Computed values

With PET-OMat-S (machine-learned potential), we obtain for EuFe5 (space group P6/mmm, No. 191) a C44 of 58.84 GPa, a Poisson's ratio (Hill) of 0.280, a longitudinal sound velocity vl (polycrystalline) of 4.434 km/s, a polycrystalline transverse sound velocity of 2.450 km/s and a Debye temperature from elastic constants of 329.6 K.
With PBEsol, we obtain for TiZnAl (space group P6_3/mmc, No. 194) a C33 of 213.2 GPa, a C44 of 98.38 GPa, a Poisson's ratio (Hill) of 0.202, a longitudinal sound velocity vl (polycrystalline) of 6.788 km/s, a polycrystalline transverse sound velocity of 4.149 km/s and a Debye temperature from elastic constants of 552.0 K.
With HSE06, we obtain for Zr3W2 (space group I4/mmm) a D(E) averaged from about 0.2 eV below to about 0.2 eV above EF of 0.891 states/eV per atom.
With r2SCAN, we obtain for InCuTiCl6 (space group P312, No. 149) a mean atomic volume of 26.3 Å³/atom.
With r2SCAN+rVV10, we obtain for C18H12N4 (space group P-1, No. 2) ((001) in-plane biaxial strain of +3%) a me* of 1.73 m₀.
With vdW-DF2, we obtain for ZnCoCr3AlSe8 (space group R3m, No. 160) (remark: not the ground state; doubtful: it includes the strain energy of another functional's geometry) an E_f of -0.53 eV atom⁻¹.
Calculations on IrPt4Ag3 (space group P3m1, No. 156) with r2SCAN (remark: doubtful) yield a magnetization M of 0.15 μ_B/atom.
With HSE03, we obtain for Ba2Pd2TeSeO12 (space group C2, No. 5) (lattice fixed to that of Ca2Pd2TeSeO12) a calculated smallest direct gap of 3.173 eV and a harmonic mean of the directional hole effective masses of 1.816 m₀.
With HSE06, we obtain for Be4CdS5 (space group P3m1, No. 156) a calculated smallest direct gap of 2.120 eV and a harmonic mean of the directional hole effective masses of 0.721 m₀.
With HSE12s, we obtain for ordered Nb1.5Ta1.5HfC4 (space group P2/m, No. 10) a calculated VBM–CBM gap of 0.00 eV.
Calculations on W2MnRu3 (space group P4/mmm) with PET-OMat-S (machine-learned potential) (remark: not the ground state) yield an E_f of 0.07 eV atom⁻¹.
With r2SCAN+D3(BJ), we obtain for C10H6As4Se4 (space group Fmmm, No. 69) a harmonic mean of the directional hole effective masses of 0.664 m₀.
Calculations on PtCo4Ni3 (space group Pmm2) (-1% biaxial strain in the (010) plane) with PBEsol yield a magnetization M of 1.12 μ_B/atom.
With r2SCAN+D3(BJ), we obtain for Hf2ZrS4Te2 (space group P3m1, No. 156) a mean atomic volume of 25.0 Å³/atom.
Calculations on ordered MgIn1.5Ga0.5O4 (space group R-3m, No. 166) with HSE06 yield a calculated VBM–CBM gap of 3.62 eV.
Calculations on USbS (space group I4/mmm) with HISS yield a calculated VBM–CBM gap of 0.00 eV.
Calculations on fluorite-type PtSn2 (shear strain of +2.25% between the [110] and [001] directions) with AM05 yield a D(E) averaged from about 0.2 eV below to about 0.2 eV above EF of 0.339 states/eV per atom, a mean Fermi speed of 8.790 10⁵ m/s, an E_strain of 1.008 meV per atom and a shear stress σs of 0.659 GPa.
With HSE06, we obtain for Co3N2 (space group I4/mmm, No. 139) a calculated VBM–CBM gap of 0.00 eV.
Calculations on ScIrCoGe (space group F-43m, No. 216) (P = 15 GPa) with LDA yield a D(E) averaged from about 0.2 eV below to about 0.2 eV above EF of 0.531 states/eV per atom, a mean Fermi speed of 3.192 10⁵ m/s, a DOS spin polarization near EF of 15.56 % and a largest atomic spin magnetic moment of 0.754 Bohr magnetons.
Calculations on CdIn8 (space group I4/mmm) with SevenNet-l3i5 (machine-learned potential) yield a mean atomic volume of 27.4 Å³/atom.
Calculations on CaPdSn4 (space group Cmcm) with PBEsol yield an E_f of -0.46 eV atom⁻¹.
Calculations on GeSiC (space group I4_1md, No. 109) with r2SCAN yield a unit cell dimension a of 3.397 angstrom, a cell length c of 14.65 angstrom, a calculated density of 4.427 g/cc and a ⟨dNN⟩ of 1.985 angstrom.
With PBEsol, we obtain for Mn3Cr5 (space group Im-3m) a mean atomic volume of 10.8 Å³/atom.
With PBEsol, we obtain for Ba2OPo (space group P4/nmm, No. 129) a harmonic mean of the directional hole effective masses of 0.545 m₀, an isotropic shear modulus μ (Hill approximation) of 16.81 GPa, a Young's modulus (Voigt–Reuss–Hill average) of 43.79 GPa, a C11 of 62.48 GPa and a C12 of 44.26 GPa.
With MS2, we obtain for Ca3WO6 (space group P21/c) (+1.2% uniaxial strain along [100]) a me* of 1.13 m₀.
With PET-OMat-S (machine-learned potential), we obtain for KNaCdSnS4 (space group I-4, No. 82) (I-4 site ordering, fraction of unlike pairs = 100%) a mean atomic volume of 28.1 Å³/atom.
With PET-OMat-S (machine-learned potential), we obtain for Sc2SSe2 (space group Immm, No. 71) an E_f of -1.74 eV atom⁻¹.
Calculations on ZrMnO4 (space group P21/c) (on the lattice of TiMnO4) with LMBJ yield a magnetization M of 0.00 μ_B/atom.
Calculations on AlB2-type TaB2 (space group P6/mmm) with PBEsol yield a lowest ω_opt(Γ) (< 0 if imaginary) of 420.0 cm-1.
With HSE06, we obtain for Ba2RuHgN (space group P4/mmm, No. 123) a D(E) averaged from about 0.2 eV below to about 0.2 eV above EF of 0.486 states/eV per atom, an isotropic shear modulus μ (Hill approximation) of 30.08 GPa, a Young's modulus (Voigt–Reuss–Hill average) of 77.31 GPa, a C11 of 94.74 GPa, a C12 of 16.00 GPa and a C13 of 27.33 GPa.
With PET-OMAD-S (machine-learned potential), we obtain for CdAs2 (space group I4122) (+0.8% biaxial strain in the (100) plane) an E_strain of 0.479 meV per atom and a mean biaxial stress (tension positive) of 0.389 GPa.
With HSE06+D3(BJ), we obtain for C3Cl3N3 (space group C2/c, No. 15) (remark: doubtful) a harmonic mean of the directional hole effective masses of 1.828 m₀.